DFT results

Q: What does r²SCAN give for a gallium–chlorine defect pair (Ga_Si–Cl_C) in 4H-silicon carbide (space group P6₃mc)?
A: The transition level ε(2+/+) measured from the VBM is 1.72 eV, the transition level ε(+/0) measured from the VBM is 2.08 eV, the acceptor ionization energy (0/−) is 2.51 eV and the transition level ε(−/2−) measured from the VBM is 2.70 eV.

Q: What does r2SCAN with HSE06 band edges give for a vacancy on the yttrium sublattice in monoclinic yttrium oxyfluoride (space group P2₁/c)?
A: The transition level ε(2−/3−) measured from the VBM is 2.68 eV and the transition level ε(2−/3−) measured down from the CBM is 3.98 eV.

Task: estimate the DD-RSH-CAM result for interstitial hydrogen in monoclinic dibismuth trimolybdenum dodecaoxide (space group P2₁/c).
Answer: transition level ε(+/0) measured from the VBM 3.22 eV and donor ionization energy (+/0) 1.25 eV

Q: What does HSE06 give for In vacancy in CdInPS (space group R3m) (remark: further charges may be stable)?
A: The transition level ε(3+/+) measured from the VBM is 0.45 eV, the transition level ε(3+/+) measured down from the CBM is 1.13 eV, the transition level ε(+/2−) measured from the VBM is 1.40 eV, the transition level ε(+/2−) measured down from the CBM is 0.18 eV, the transition level ε(2−/3−) measured from the VBM is 1.42 eV and the transition level ε(2−/3−) measured down from the CBM is 0.16 eV.

Task: estimate the HSE06 result for the oxygen self-interstitial in monoclinic Na₄MgTeO₆ (space group C2).
Answer: transition level ε(+/0) measured from the VBM 1.40 eV and donor ionization energy (+/0) 3.20 eV

Q: What does HSE06 give for interstitial lithium in OII-hafnium oxide?
A: The transition level ε(+/0) measured from the VBM is 4.96 eV and the donor ionization energy (+/0) is 0.02 eV.

Task: estimate the DD-RSH-CAM result for a vacancy on the carbon sublattice in monoclinic C₆H₅Cl₂NaO₄S (space group P2₁/c) (site 4e at 0.42 0.07 0.75).
Answer: transition level ε(+/0) measured from the VBM 1.22 eV and donor ionization energy (+/0) 5.50 eV

Task: estimate the r2SCAN with HSE06 band edges result for Dy on Zr's site in ZrO2 (space group Pca21) (remark: 4f levels left out).
Answer: acceptor ionization energy (0/−) 0.73 eV and transition level ε(0/−) measured down from the CBM 4.76 eV

Q: What does PBE0 give for a vacancy–calcium defect pair (V_Ga–Ca_Ga) in monoclinic gallium oxide (remark: Ca_Ga–v_Ga(-3) may not be converged; Ca_Ga–v_Ga(-4) may not be converged; Ca_Ga–v_Ga can rearrange into a lower defect)?
A: The transition level ε(3−/4−) measured from the VBM is 2.94 eV.

Task: estimate the r2SCAN with HSE06 band edges result for a nitrogen-on-sulfur antisite in 2H beta-copper(I) thiocyanate.
Answer: acceptor ionization energy (0/−) 0.96 eV and transition level ε(0/−) measured down from the CBM 2.24 eV

Q: What does DD-RSH-CAM give for interstitial H in SrY2O4 (space group Fd-3m)?
A: The transition level ε(+/−) measured from the VBM is 5.00 eV and the transition level ε(+/−) measured down from the CBM is 1.84 eV.

Task: estimate the HSE06 result for In on Ge's site next to S on Ge's site in diamond-cubic Ge (space group Fd-3m).
Answer: transition level ε(+/0) measured from the VBM 0.56 eV and donor ionization energy (+/0) 0.19 eV

Task: estimate the r2SCAN with HSE06 band edges result for Sc on Mg's site in Mg2(SeO3)F2 (space group Pnma) (remark: further charges may be stable).
Answer: transition level ε(+/−) measured from the VBM 4.30 eV and transition level ε(+/−) measured down from the CBM 2.50 eV

Task: estimate the r²SCAN result for an oxygen–gallium defect pair (Oᵢ–Ga_Al) in α-alumina (remark: some electrons of Ga_Al–O_i(-4) may be the host's own; Ga_Al–O_i(-4) may not be converged).
Answer: transition level ε(2−/4−) measured from the VBM 6.82 eV

Task: estimate the HSE06 result for niobium incorporated on the titanium sublattice in tetragonal TiSnO₄ (space group I4₁md) (remark: further charges may be stable).
Answer: transition level ε(+/0) measured from the VBM 3.08 eV and donor ionization energy (+/0) 0.36 eV

Q: What does HSE06 give for Si on B's site in YBS3O12 (space group C2/c)?
A: The transition level ε(+/−) measured from the VBM is 4.34 eV and the transition level ε(+/−) measured down from the CBM is 3.22 eV.

Q: What does PBE0 give for F on O's site next to a vacancy of O in α-quartz SiO2 (space group P3221) (remark: F_O–v_O(+3) may not be converged)?
A: The transition level ε(3+/+) measured from the VBM is 2.34 eV.

Q: What does DD-RSH-CAM give for carbon incorporated on the oxygen sublattice in monoclinic iodosyl sulfate (space group C2/c) (site 8f at 0.02 0.36 0.15) (remark: further charges may be stable)?
A: The acceptor ionization energy (0/−) is 1.88 eV, the transition level ε(0/−) measured down from the CBM is 2.07 eV, the transition level ε(−/2−) measured from the VBM is 2.89 eV and the transition level ε(−/2−) measured down from the CBM is 1.06 eV.

Q: What does r2SCAN with HSE06 band edges give for Cl on O's site in brannerite-type ZnV2O6 (space group C2/m) (site 4i at 0.35 0 0.89)?
A: The transition level ε(+/0) measured from the VBM is 2.38 eV and the donor ionization energy (+/0) is 1.43 eV.

Task: estimate the r2SCAN+rVV10 with HSE06 band edges result for a vacancy on the zinc sublattice in orthorhombic ordered Cd₀.₅Zn₀.₅Se (space group Pmn2₁) (remark: further charges may be stable).
Answer: transition level ε(−/2−) measured from the VBM 0.81 eV and transition level ε(−/2−) measured down from the CBM 1.04 eV

Q: What does r2SCAN with HSE06 band edges give for fluorine incorporated on the sulfur sublattice in tetragonal Cu₂HgSnS₄ (space group I-42m) (remark: further charges may be stable)?
A: The transition level ε(+/−) measured from the VBM is 0.68 eV and the transition level ε(+/−) measured down from the CBM is 0.01 eV.

Task: estimate the HSE06 result for a vacancy on the oxygen sublattice in orthorhombic lead(II) oxide (remark: further charges may be stable).
Answer: transition level ε(2+/0) measured from the VBM 2.00 eV and transition level ε(2+/0) measured down from the CBM 0.96 eV

Task: estimate the r²SCAN result for a sulfur–silver defect pair (S_O–Ag_Zn) in zinc oxide (remark: Ag_Zn–S_O(+5) can rearrange into a lower defect; Ag_Zn–S_O(+5) has rearranged away from the named sites; the host may rearrange around Ag_Zn–S_O(+5); Ag_Zn–S_O(+5) may not be converged).
Answer: transition level ε(5+/3+) measured from the VBM -0.22 eV

Task: estimate the HSE06 result for a gallium-on-sulfur antisite in chalcopyrite silver gallium sulfide (space group I-42d) (remark: further charges may be stable).
Answer: transition level ε(3+/+) measured from the VBM 0.30 eV, transition level ε(3+/+) measured down from the CBM 1.94 eV, transition level ε(+/0) measured from the VBM 1.31 eV, donor ionization energy (+/0) 0.94 eV, acceptor ionization energy (0/−) 1.81 eV and transition level ε(0/−) measured down from the CBM 0.44 eV

Task: estimate the r2SCAN with HSE06 band edges result for Si on Zr's site in HfZrO4 (space group Cmmm) (remark: further charges may be stable).
Answer: transition level ε(+/0) measured from the VBM 0.99 eV and donor ionization energy (+/0) 4.30 eV

Q: What does r2SCAN with HSE06 band edges give for F on O's site in SrCa3O4 (space group Pm-3m) (site 3d at 0.5 0 0)?
A: The transition level ε(+/0) measured from the VBM is 5.00 eV and the donor ionization energy (+/0) is 0.03 eV.

Q: What does HSE06 give for a vacancy on the zirconium sublattice in rhombohedral barium zirconate (space group R-3c)?
A: The transition level ε(4+/3+) measured from the VBM is 0.42 eV, the transition level ε(4+/3+) measured down from the CBM is 4.28 eV, the transition level ε(0/4−) measured from the VBM is 1.44 eV and the transition level ε(0/4−) measured down from the CBM is 3.26 eV.

Task: estimate the HSE06 result for chlorine incorporated on the oxygen sublattice in monoclinic MgGa₄O₇ (space group C2/c) (site 8f at 0.1 0.24 0.61).
Answer: transition level ε(+/−) measured from the VBM 4.31 eV and transition level ε(+/−) measured down from the CBM 0.19 eV

Task: estimate the r2SCAN+rVV10 with HSE06 band edges result for a vacancy on the sulfur sublattice in monoclinic ordered AgInSe₁.₅S₀.₅ (space group C2).
Answer: transition level ε(2+/0) measured from the VBM 0.20 eV and transition level ε(2+/0) measured down from the CBM 0.97 eV

Task: estimate the r2SCAN with HSE06 band edges result for chromium incorporated on the zinc sublattice in defect chalcopyrite zinc thiogallate (space group I-4).
Answer: transition level ε(2+/+) measured from the VBM 0.40 eV, transition level ε(2+/+) measured down from the CBM 3.15 eV, transition level ε(+/0) measured from the VBM 1.29 eV, donor ionization energy (+/0) 2.25 eV, acceptor ionization energy (0/−) 2.57 eV and transition level ε(0/−) measured down from the CBM 0.97 eV

Q: What does r2SCAN with HSE06 band edges give for a vacancy on the oxygen sublattice in monoclinic Ca₁₁Al₁₄O₃₂ (space group C2) (site 4c at 0.22 0.3 0.63) (remark: further charges may be stable)?
A: The transition level ε(2+/+) measured from the VBM is 2.46 eV, the transition level ε(2+/+) measured down from the CBM is 2.44 eV, the transition level ε(+/0) measured from the VBM is 3.25 eV and the donor ionization energy (+/0) is 1.65 eV.

Task: estimate the r2SCAN+rVV10 with HSE06 band edges result for interstitial hydrogen in alpha-germanium telluride (space group R3m).
Answer: transition level ε(+/−) measured from the VBM 0.39 eV and transition level ε(+/−) measured down from the CBM 0.33 eV